First-principles data

compound, symmetry, system, theory, remark, surface energy σ [J/m²]
LaPdCuSn2, P21/m, "(100) surface, 9.1 Å slab", DFT-HSE06, doubtful: it includes the strain energy of another functional's geometry, 1.06
TaPt2Ni, Pmmn, "(100) surface, 6.6 Å slab", PET-OMat-S (machine-learned potential), -, 2.05